Simulation summary

Formula & Symmetry & System & Method & Calculated bandgap [eV] & experiment \\
\hline
InGaSSe & R3m & - & PBE0 & 2.10 & - \\
B2 W$_{0.5}$Mo$_{0.5}$(110) surface & - & 11.1 Å thick & GGA-PBEsol & 0.00 & - \\
2H-Ge(11-20) surface & - & film thickness: 8.0 Å, termination: H & HSEsol & 2.04 & - \\
silver indium bismuth oxide (Ag$_{3}$In$_{2}$BiO$_{6}$) & C2/m & - & GGA-PBE & 1.73 & - \\
aluminum tantalum oxide (AlTaO$_{4}$) & C2/m & - & HSE06@PBE & 5.97 & - \\
MgPb & C2/m & (001) surface, 21.4 Å film & RPBE & 0.00 & - \\
La-Cu-Sn compound LaCu$_{2}$Sn$_{2}$ & P4/nmm & (100) surface, 8.9 Å thick & PBE+D3(BJ) & 0.00 & - \\
Mo-Re compound Mo$_{2}$Re & Fmmm & (001) surface, 6.6 Å thick & GGA-PBEsol & 0.00 & bulk Mo2Re (phase not stated): band gap 0 eV (a metal, no gap) \\